According to RPBE//rev-vdW-DF2, the loss of one H atom from adsorbed CH2 to the Ru(0001) surface, leaving CH* and H* has an activation barrier from the adsorbed reactant of 0.07 eV. According to rev-vdW-DF2, the reaction AlH3(N(CH3)3)* → AlH2(N(CH3)3)* + H* on Mo(110) precovered with 5.3 Br per nm² (lateral cell area: 1.12 nm²) (remark: this method missed its lab check on clean surfaces' barriers; the layer rearranges into a higher form than its reference, and a lower one may exist; it may split as it lands) has an activation barrier from the adsorbed reactant of 0.20 eV.